Simulation summary

tetragonal La$_2$ScVO$_6$ [P4/mmm, #123] by GGA-PBEsol => ρ 6.344 g cm⁻³, ⟨d$_{NN}$⟩ 2.113 Å, a 3.945 Å, lattice parameter c 7.900 Å, mean distance between the vanadium site and the 6 closest atoms 1.953 Å
CdMg5Te6 [C2], +1% uniaxial strain along [010] by DFT-LDA => longest center-to-vertex distance in the Cd coordination polyhedron 2.796 Å, mean strain normal to the load axis -0.256 %